{"compound": "HfCu₂Al", "space_group": "No. 194", "system": "(101̄0) facet, 7.2 Å slab", "method": "rev-vdW-DF2", "D(E) averaged from about 0.2 eV below to about 0.2 eV above E_F [states/eV per atom]": 0.534}